Within harmonic transition-state theory on optB88-vdW//rev-vdW-DF2, the reaction Ru(CH3)Cp(CO)2* → RuCp(CO)2* + CH3* on Ru(0001) precovered with 6.3 CH3 per nm² (surface cell area 1.59 nm²) (remark: the same calculation in rev-vdW-DF2 missed its lab check on clean surfaces' barriers; the layer rearranges into a higher form than its reference, and a lower one may exist; the search may have missed a lower arrangement of the layer; any barrier to entering the layer is left out; may be too fast, as any rise to the separated fragments isn't counted) is found to have a log10(sr) at 300 °C, with sr the reactive sticking coefficient without blocking by the layer of -2.7.

Within harmonic transition-state theory on rev-vdW-DF2, the cleavage of CH₃CH₂OH* into CH₃CHOH* and H* on the (111) face of rhodium predosed with 2.5 Me-amd per square nanometre (1.57 nm² cell, Me-amd: N,N'-dimethylacetamidinate) (remark: this method missed its lab check on clean surfaces' barriers; any barrier to entering the layer is left out) is found to have a log10(sr) at 300 °C, with sr the reactive sticking coefficient without blocking by the layer of -2.7.